{"compound": "Y4Cu2LiAgC2", "space_group": "I4/mmm", "method": "DFT (LDA)", "remark": "doubtful: it includes the strain energy of another functional's geometry", "ΔH_mix relative to Y2CuAgC (P4/mmm) and Y2CuLiC (P4/mmm) [meV per atom]": -5.892}